Calculated properties

With HSE06, we obtain for Br substituting for Se in KCuSe (P63/mmc) (1 in 8) a calculated gap between filled and empty levels of 0.000 eV.